{"formula": "WAl₁₂", "sg": "Im-3", "case": "Vac_Al⁰ defect, 26-atom cell", "xc": "PBEsol", "density of states within about 0.4 eV of the Fermi level [states/eV per atom]": 0.425}
{"formula": "Sn4Pt4S4SbSe11", "sg": "P3m1", "xc": "optB86b-vdW", "density of states within about 0.4 eV of the Fermi level [states/eV per atom]": 0.297}